Crystal  Symmetry  Case  Functional  Remark  Result
orthorhombic NbReP2  Pmm2, no. 25  -  revPBE  doubtful: it includes the strain energy of another functional's geometry  formation energy from the elements -0.57 eV/atom
rhombohedral CaPbCl4  R-3m, no. 166  (1,1) superlattice  GLLB-SC  -  electron effective mass m* 0.88 m_0